First-principles data

| Crystal | Space group | Functional | Formation energy [eV/atom] |
|---|---|---|---|
| SrCuSeF | P4/nmm | DFT-r2SCAN | -2.26 |
| spinel ZnIn2O4 | Fd-3m | r²SCAN+U | -1.84 |